Simulation summary

| compound | system | method | remark | m$_{e}$* [m_e] |
|---|---|---|---|---|
| PdTe2 | sheet, -2% biaxial strain in its plane | GGA-PBEsol | doubtful | 1.14 |